sublimation Al2(C8H15N2)2(Et)4(s) → Al2(C8H15N2)2(Et)4(g) (C8H15N2 has SMILES CCC(C)N=C1CCC[N-]1), molecular crystal, space group P21/c, 2 formula units per primitive cell; rev-vdW-DF2 (remark: this method missed its lab check on differences between like compounds; this functional's sublimation energies depend on the pseudopotentials); latent heat of sublimation at 298 K 163.8 kJ mol⁻¹